Computed values

CrMn<sub>4</sub>O<sub>8</sub> (C2/m), nickel incorporated on the manganese sublattice (Ni<sub>Mn</sub>) (site 2 of 3), 1 out of 8
functional: DFT-r2SCAN
remark: not the ground state
substitution energy E<sub>sub</sub>: 1.94 eV

Pd3S (Cmcm), Bi substituting for Pd (9-fold site), 1 in 24
functional: BEEF-vdW
remark: doubtful: it includes the strain energy of another functional's geometry
substitution energy E<sub>sub</sub>: 0.56 eV

Bi<sub>6</sub>O<sub>12</sub>Te (R-3), sulfur incorporated on the oxygen sublattice (S<sub>O</sub>) (next to 1 Te), 1 out of 24
functional: DFT-r2SCAN
substitution energy E<sub>sub</sub>: 2.53 eV

anticotunnite magnesium silicide, cadmium incorporated on the magnesium sublattice (Cd<sub>Mg</sub>) (13-fold site), 1 out of 32
functional: DFT-r2SCAN
substitution energy E<sub>sub</sub>: 0.68 eV

platinum monosulfide (P4<sub>2</sub>/m), antimony incorporated on the platinum sublattice (Sb<sub>Pt</sub>) (site 2 of 3), 1 out of 16
functional: DFT-r2SCAN
substitution energy E<sub>sub</sub>: 1.45 eV

Cu<sub>4</sub>RbSe<sub>3</sub> (P4/mmm), cadmium incorporated on the copper sublattice (Cd<sub>Cu</sub>), 1 out of 16
functional: DFT-HSE06
substitution energy E<sub>sub</sub>: -0.61 eV

Ga2Al2AsSb3 (Pm), S substituting for As (next to 1 Al and 3 Ga), 1 in 4
functional: DFT-r2SCAN
remark: doubtful
substitution energy E<sub>sub</sub>: 0.33 eV

ordered Mg<sub>0.5</sub>Hg<sub>0.5</sub>Se (P1), lithium incorporated on the mercury sublattice (Li<sub>Hg</sub>) (site 1 of 2), 1 out of 8
functional: r2SCAN+SOC
remark: doubtful: it includes the strain energy of another functional's geometry
substitution energy E<sub>sub</sub>: -0.70 eV